Calculated properties

Q: What does r2SCAN with semicore states give for an O atom (bonded to 2 In and 1 Ga at 1.80 to 2.11 Å) in amorphous InGaZnO4 with a low mass density of 5.24 g cm⁻³ (pristine, quenched model 1) (remark: such values missed their lab check; a learned potential made the glass)?
A: The ¹⁷O quadrupole coupling C_Q (eQV_zz/h) is 5.21 MHz.

Q: What does HSE06 on r2SCAN geometries give for an O atom (bonded to 2 In, 1 Ga and 1 Zn at 1.84 to 2.22 Å) in amorphous In-Ga-Zn oxide (In:Ga:Zn = 1:1:2) (defect-free, quenched sample 1) (remark: such values missed their lab check; a learned potential made the glass)?
A: The ¹⁷O quadrupole coupling C_Q (eQV_zz/h) is -3.75 MHz.

Task: estimate the LAK on r2SCAN geometries result for an O atom (bonded to 4 In; 3.50 Å from the defect) at interstitial H (charge +1; as a hydroxyl; nearest metals In at 2.7 Å, In at 2.7 Å, In at 2.7 Å, In at 2.8 Å and In at 2.9 Å) in amorphous-phase In2O3 (remark: such values missed their lab check; a learned potential made the glass).
Answer: ¹⁷O quadrupole coupling C_Q (eQV_zz/h) 3.50 MHz

Task: estimate the HSE06 on r2SCAN geometries result for an O atom (bonded to 1 In and 3 Ga at 1.88 to 2.13 Å) in amorphous InGaO_x (In/Ga = 1/5) (pristine, quenched model 1) (remark: such values missed their lab check; a learned potential made the glass).
Answer: ¹⁷O quadrupole coupling C_Q (eQV_zz/h) -1.47 MHz

Q: What does LAK on r2SCAN geometries give for an O atom (bonded to 3 In and 1 Zn; 3.70 Å from the defect) at interstitial H (charge +1; as a hydroxyl; nearest metals In at 2.5 Å, In at 2.7 Å, Zn at 2.7 Å, In at 2.9 Å and In at 3.1 Å) in a-In–Ga–Zn–O with cation ratio In:Ga:Zn = 10:1:1 (remark: such values missed their lab check; a learned potential made the glass; the sign means little, as η is near 1)?
A: The ¹⁷O quadrupole coupling C_Q (eQV_zz/h) is -0.56 MHz.

Task: estimate the LAK on r2SCAN geometries result for an O atom (bonded to 2 In and 1 Ga; to 1 In, 1 Ga and 1 Zn without the defect; 3.36 Å from the defect) at interstitial H (charge +1; as a hydroxyl; nearest metals Zn at 2.5 Å, In at 2.6 Å, Ga at 2.6 Å, In at 3.3 Å and Ga at 3.4 Å) in amorphous In-Ga-Zn oxide (In:Ga:Zn = 4:2:3) (remark: such values missed their lab check; a learned potential made the glass; includes a lasting rearrangement of the glass).
Answer: ¹⁷O quadrupole coupling C_Q (eQV_zz/h) 5.28 MHz

Q: What does HSE06 on r2SCAN geometries give for an O atom (bonded to 2 In and 1 Zn at 1.88 to 2.12 Å) in a-In–Ga–Zn–O with cation ratio In:Ga:Zn = 2:1:1 (pristine, quenched model 4) (remark: such values missed their lab check; a learned potential made the glass)?
A: The ¹⁷O quadrupole coupling C_Q (eQV_zz/h) is 4.30 MHz.

Q: What does HSE06 on r2SCAN geometries give for an O atom (bonded to 4 In; 3.32 Å from the defect) at interstitial H (charge +1; as a hydroxyl; nearest metals In at 2.5 Å, In at 2.6 Å, In at 2.8 Å, In at 2.9 Å and In at 2.9 Å) in amorphous InGaO_x (In/Ga = 3/1) (remark: such values missed their lab check; a learned potential made the glass; the sign means little, as η is near 1)?
A: The ¹⁷O quadrupole coupling C_Q (eQV_zz/h) is -1.92 MHz.

Task: estimate the LAK on r2SCAN geometries result for an O atom (bonded to 2 In and 1 Ga at 1.84 to 2.14 Å) in amorphous In-Ga-Zn oxide (In:Ga:Zn = 3:1:2) (defect-free, quenched sample 2) (remark: such values missed their lab check; a learned potential made the glass).
Answer: ¹⁷O quadrupole coupling C_Q (eQV_zz/h) 4.80 MHz

Task: estimate the HSE06 on r2SCAN geometries result for an O atom (bonded to 3 Ga; 2.59 Å from the defect) at interstitial H (charge -1; as H on metal; nearest metals Ga at 1.5 Å, Zn at 1.7 Å, Ga at 2.9 Å, Ga at 3.3 Å and Ga at 3.4 Å) in a-In–Ga–Zn–O with cation ratio In:Ga:Zn = 1:4:1 (remark: such values missed their lab check; a learned potential made the glass; usually not the lowest form at this charge).
Answer: ¹⁷O quadrupole coupling C_Q (eQV_zz/h) 5.30 MHz